DFT results

crystal & system & theory & remark & result \\
\hline
Ge–Si bond cleavage in GeH(GeH$_3$)$_2$-SiH$_3$ (a cluster model of SiGe) by OH⁻ in aqueous solution & 3 extra explicit H2O, [etchant] = 1 M, direct route, no adduct & LC-ωPBE-D3(BJ)/SMD//B3LYP-D4 & this method missed its lab check; no saddle was found, so a constrained structure stands in for it & free energy of TS1 (forming Ge-O, breaking Ge-Si) relative to isolated reactants at 25 °C 134.4 kJ mol⁻¹ \\
rupture of the Si–Br bond in SiH$_3$-Br on reaction with F⁻ in aqueous medium & 3 extra explicit H2O, [etchant] = 1 M, associative pathway & LC-ωPBE-D3(BJ)/SMD//B3LYP-D4 & this method missed its lab check; no saddle was found, so a constrained structure stands in for it; in ωB97M-V/SMD it lies below a neighboring minimum, so is no barrier from that side & G(TS1) − G(separated reactants) for Si–F formation at 25 °C 29.0 kJ mol⁻¹ \\
aqueous silicon–hydrogen bond oxidation in the SiH(GeH$_3$)$_2$–H cluster model of SiGe with H$_2$O$_2$ as the oxidant & explicit solvation by 3 extra waters, 1 molar etchant, oxidation in more than one elementary step & ωB97M-V/C-PCM//B3LYP-D4 & this method missed its lab check; in ωB97M-V/SMD it lies below a neighboring minimum, so is no barrier from that side & ΔG(separated reactants → TS1) for Si-O formation with 2 H transfers at 25 °C 105.7 kJ mol⁻¹ \\
hydrolytic Si–O bond cleavage in the aluminum silicate cluster Si(OH)$_3$-OAl(OH)$_2$(H$_2$O) with aqueous H$_3$O⁺ as the acid & 3 extra explicit H2O, [etchant] = 1 M, associative pathway & PBE0-D3(BJ)/SMD//B3LYP-D4 & this method missed its lab check; in ωB97M-V/SMD it lies below a neighboring minimum, so is no barrier from that side; includes the metal's uptake of water; the metal may hold too few waters; forms with a further bridge, which can be much lower, were left out & ΔG(separated reactants → TS1) for Si-O formation with 2 H transfers at 25 °C 41.5 kJ mol⁻¹ \\
Si–H bond oxidation in SiH$_2$F-H by aqueous HO$_2$⁻ & explicit solvation by 3 extra waters, 1 molar etchant, oxidation in more than one elementary step & ωB97M-V/SMD//B3LYP-D4 & this method missed its lab check; in ωB97M-V/SMD it lies below a neighboring minimum, so is no barrier from that side & G(TS1) − G(separated reactants) for Si–O formation at 25 °C 19.9 kJ mol⁻¹ \\
aqueous cleavage of the Si-O bond of SiF3-OSi(CH3)3 (a cluster model of a silylated oxide or low-k film) by acid hydrolysis with H3O⁺ & 3 extra explicit H2O, [etchant] = 1 M, associative pathway & LC-ωPBE-D3(BJ)/SMD//B3LYP-D4 & this method missed its lab check; no saddle was found, so a constrained structure stands in for it & G(TS1) − G(separated reactants) for Si–O formation at 25 °C 57.4 kJ mol⁻¹ \\
aqueous cleavage of the Sn-O bond of Sn(CH3)(OH)2-OSn(OH)2CH3 (a cluster model of a tin-oxo resist) by acetic acid & 3 added explicit waters, c(etchant) = 1 mol/L, via initial addition of the new group to the metal & r²SCAN-D4/SMD//B3LYP-D4 & this method missed its lab check; no saddle was found, so a constrained structure stands in for it; includes the metal's uptake of water; the metal may hold too few waters; forms with a further bridge, which can be much lower, were left out & G(TS1) − G(separated reactants) for Sn–O formation at 25 °C -2.6 kJ mol⁻¹; Gibbs energy of the second transition state relative to the separated reactants (Sn-O forms and Sn-O breaks, 25 °C) -13.4 kJ/mol \\
water-induced Si-C bond scission in the Si(OH)$_2$F-CH$_2$SiH$_3$ cluster model of SiC or SiCO in aqueous solution & associative mechanism, in pure water, 3 extra water molecules treated explicitly & PBE0-D3(BJ)/SMD//B3LYP-D4 & this method missed its lab check; in ωB97M-V/SMD it lies below a neighboring minimum, so is no barrier from that side & ΔG(separated reactants → TS1) for Si-O formation with 3 H transfers at 25 °C 74.0 kJ mol⁻¹ \\
hydrolysis of the Si–H bond of the silicon cluster model SiH(SiH$_3$)$_2$-H in water & associative mechanism, in pure water, 3 extra water molecules treated explicitly & DLPNO-CCSD(T)/CBS//B3LYP-D4 plus ωB97M-V/SMD solvation & this method missed its lab check; in ωB97M-V/SMD it lies below a neighboring minimum, so is no barrier from that side & ΔG(separated reactants → TS1) for Si-O formation with 2 H transfers at 25 °C 139.8 kJ mol⁻¹ \\
the aqueous cleavage of the Si-O bond of Si(CH3)2F-OSiH3 (a cluster model of a low-k organosilicate) by H3PO4 & 3 further explicit waters, etchant at 1 mol/L, associative path & ωB97M-V/C-PCM//B3LYP-D4 & this method missed its lab check; in ωB97M-V/SMD it lies below a neighboring minimum, so is no barrier from that side & G(TS1) − G(separated reactants) for Si–O formation at 25 °C 87.6 kJ mol⁻¹ \\
Si-N bond breaking by H2O (H$_3$PO$_4$-assisted, aqueous, Si3N4 cluster model SiF$_3$-NH$_2$) & 3 extra explicit H2O, [etchant] = 1 M, associative pathway & ωB97M-V/C-PCM//B3LYP-D4 & this method missed its lab check; no saddle was found, so a constrained structure stands in for it & G(TS1) − G(separated reactants) for Si–O formation at 25 °C 34.1 kJ mol⁻¹ \\
aqueous cleavage of the Ge-O bond of GeH2(GeH3)-OH (a cluster model of germanium) by HF with H3O⁺ & explicit solvation by 3 extra waters, 1 molar etchant in preassociated form, associative channel & PBE0-D3(BJ)/SMD//B3LYP-D4 & this method missed its lab check; in ωB97M-V/SMD it lies below a neighboring minimum, so is no barrier from that side & G(TS1) − G(separated reactants) for Ge–F bond formation with H transfer at 25 °C 16.8 kJ mol⁻¹ \\